Compound & Case & Functional & Remark & Net Ni growth per cycle (300 °C) [atoms/nm²] & Net Si growth per cycle (300 °C) [atoms/nm²] & Net Ni growth per cycle (400 °C) [atoms/nm²] & Net Si growth per cycle (400 °C) [atoms/nm²] \\
\hline
thermal atomic layer deposition of NiSi on NiSi(010) (Ni/Si-terminated, axes b < a < c), first dose Ni(CH2CHCH2)2, second dose SiH4 & doses: 10 Pa for 2 s then 100 Pa for 10 s, with 5 s purges & a mean-field microkinetic model on r2SCAN+rVV10//rev-vdW-DF2 (worse than guessing on published processes) & this model missed its lab check; growth from the precursor alone may be false; the precursor already loosens a ligand as it lands; the model has no sink for the precursor's carbon, so any that stays limits growth; saturation is unsure, as dense layers rebuild the surface; unlimited, CVD-like growth from an endless supply of gas, off the film's composition, with solid C favoured & 10 & 20 & 2000 & 4000 \\